GaBNP [P-6m2] by DFT (LDA) → theoretical lowest direct band-gap energy E_dir 0.766 eV
tetragonal rutile SnO2 by SevenNet-l3i5+D3(BJ) (machine-learned potential) → lowest zone-center optical phonon frequency (negative if imaginary) 98.59 cm-1